L10 NiFe, vanadium replacing Ni, x_V = 12.5% by r2SCAN+rVV10 (remark: doubtful) → density of electronic states g(E) within roughly 0.4 eV on either side of the Fermi level 0.670 states/eV per atom, spin polarization around the Fermi energy -59.48 %, cell spin magnetic moment 24.17 μB, largest local magnetic moment (spin contribution) 2.848 μB
Ga$_{5}$AlN$_{5}$As [#8] by OFR2 → density of electronic states g(E) within roughly 0.4 eV on either side of the Fermi level 0.041 states/eV per atom